DFT results

Q: What does r²SCAN+U give for FeSc2PuO8 in Cmmm, No. 65?
A: The mh* along c is 2.0 m0, the a-axis hole mass mh,a is 3.6 m0 and the hole effective mass along the b axis is 11 m0.

Task: estimate the r²SCAN result for Cu4Au4In in I4/m, No. 87.
Answer: imaginary part of the dielectric constant due to interband transitions at 0.5 eV 117, imaginary part of the dielectric constant due to interband transitions at 0.75 eV 61, imaginary part of the dielectric constant due to interband transitions at 1 eV 31, imaginary part of the dielectric constant due to interband transitions at 1.25 eV 20, imaginary part of the dielectric constant due to interband transitions at 1.5 eV 9.4 and imaginary part of the dielectric constant due to interband transitions at 2 eV 7.3

Q: What does r²SCAN give for Zr12Co6Sb in Im-3?
A: The D(EF) with spin-orbit interaction is 0.96 per eV per atom.

Task: estimate the r²SCAN result for Mg5RhAu2In2 in P4/mbm, No. 127.
Answer: interband ε2 averaged over 800–2500 nm 55

Q: What does r²SCAN give for Hf2AlSn in P21/m, No. 11?
A: The Hf 5d orbital occupancy per atom is 3.2, the centre of gravity of the occupied Hf 5d states with respect to the Fermi energy is -1.89 eV, the Al 3p orbital occupancy per atom is 2.4, the centre of gravity of the occupied Al 3p states with respect to the Fermi energy is -2.95 eV, the Sn 5s orbital occupancy per atom is 1.2 and the centre of gravity of the occupied Sn 5s states with respect to the Fermi energy is -8.36 eV.

Q: What does r²SCAN give for LaCu2GaP in I4mm, No. 107?
A: The width of the photon-energy range with hyperbolic dispersion is 0.08 eV and the interband ε2 averaged over 800–2500 nm is 24.

Q: What does r²SCAN give for Fe3Al in P63/mmc, No. 194?
A: The imaginary part of the dielectric constant due to interband transitions at 0.5 eV is 46, the imaginary part of the dielectric constant due to interband transitions at 0.75 eV is 35, the imaginary part of the dielectric constant due to interband transitions at 1 eV is 30, the imaginary part of the dielectric constant due to interband transitions at 1.25 eV is 31, the imaginary part of the dielectric constant due to interband transitions at 1.5 eV is 30 and the imaginary part of the dielectric constant due to interband transitions at 2 eV is 24.

Task: estimate the r²SCAN+rVV10 result for C16H17NO2 in P-1, No. 2.
Answer: electric field gradient Vzz at N -6.08 ×10²¹ V/m², quadrupole asymmetry parameter for nitrogen 0.07, magnitude of the N quadrupole coupling constant 3.00 MHz and highest NQR transition frequency for N 2.30 MHz

Q: What does r²SCAN give for Nb2Ni3Ga in P63/mmc, No. 194?
A: The magnitude of the Ni quadrupole coupling constant is 4.05 MHz, the highest NQR transition frequency for Ni is 2.15 MHz, the electric field gradient Vzz at Ga is -1.67 ×10²¹ V/m², the quadrupole asymmetry parameter for gallium is 0.00, the magnitude of the Ga quadrupole coupling constant is 6.92 MHz and the highest NQR transition frequency for Ga is 3.46 MHz.

Q: What does r²SCAN+rVV10 give for KNaTl2Br8 in I-4, No. 82?
A: The average Bader charge of K is 0.85 e, the average Bader charge of Na is 0.90 e, the average Bader charge of Tl is 1.12 e and the average Bader charge of Br is -0.50 e.

Task: estimate the r²SCAN result for Ta4Nb2C3As3 in C2/c, No. 15.
Answer: average Bader charge of Ta 1.64 e, average Bader charge of Nb 1.44 e, average Bader charge of C -1.96 e and average Bader charge of As -1.18 e

Q: What does r²SCAN give for Ag5Au2Bi in Immm, No. 71?
A: The D(EF) with spin-orbit interaction is 0.26 per eV per atom.

Q: What does r²SCAN shifted to the HSE06 gap+SOC give for Hf2FePtBi2 in I-42d, No. 122?
A: The refractive index for 589 nm light polarised normal to the c axis is 5.77 and the c-axis refractive index at 589 nm is 5.26.

Task: estimate the r²SCAN result for CaZn2Ge2 in I4/mmm, No. 139.
Answer: real part of the dielectric function at 633 nm 11 and imaginary permittivity ε″ at 633 nm 27

Q: What does r²SCAN give for Ca8Pt2Sn in C2/m, No. 12?
A: The N(EF) is 0.47 per eV per atom.

Q: What does r²SCAN+rVV10 give for Tl2CeU2S6 in C2/m, No. 12?
A: The thallium 6s density of states at the Fermi energy per eV per thallium atom is 0.002, the thallium 6p density of states at the Fermi energy per eV per thallium atom is 0.023, the cerium 5d density of states at the Fermi energy per eV per cerium atom is 0.15, the cerium 4f density of states at the Fermi energy per eV per cerium atom is 0.23, the uranium 6d density of states at the Fermi energy per eV per uranium atom is 0.066 and the uranium 5f density of states at the Fermi energy per eV per uranium atom is 1.14.

Task: estimate the r²SCAN+rVV10 result for In2SbAs in P-4m2, No. 115.
Answer: bulk modulus 52 GPa

Task: estimate the HSE result for Ni6AlAs in P4/mmm, No. 123.
Answer: size of the largest magnetic moment inside any nickel atomic sphere 0.79 Bohr magnetons

Q: What does r²SCAN give for SrIrIn in Pnma?
A: The N(EF) is 0.42 per eV per atom.

Q: What does r²SCAN give for Tl2HfSi3O9 in P63/m, No. 176?
A: The computed direct gap Eg^dir is 3.78 eV and the computed band gap with SOC is 3.55 eV.

Task: estimate the r²SCAN result for Zr6ZnS2 in Pnnm, No. 58.
Answer: resistivity–mean free path product along the worst axis 55.8 ×10⁻¹⁶ Ω m²

Q: What does r²SCAN give for Mg3PtAu in Fmmm, No. 69?
A: The imaginary part of the dielectric constant due to interband transitions at 0.5 eV is 96, the imaginary part of the dielectric constant due to interband transitions at 0.75 eV is 34, the imaginary part of the dielectric constant due to interband transitions at 1 eV is 18, the imaginary part of the dielectric constant due to interband transitions at 1.25 eV is 18, the imaginary part of the dielectric constant due to interband transitions at 1.5 eV is 20 and the imaginary part of the dielectric constant due to interband transitions at 2 eV is 12.

Q: What does r²SCAN give for CaY2Mg in P4mm?
A: The resistivity–mean free path product along the worst axis is 29.7 ×10⁻¹⁶ Ω m² and the spin polarization of the current is 0.0 %.

Task: estimate the r²SCAN result for CrSeS in P63mc, No. 186.
Answer: paramagnetic Curie–Weiss temperature -1040 K